Computed values

Ba3In2Bi3Sb (space group Cm) by AM05 (remark: doubtful: it includes the strain energy of another functional's geometry) → energy of mixing from Ba3In2Bi4 and Ba3In2Sb4 in the C2/m structure 0.586 meV/atom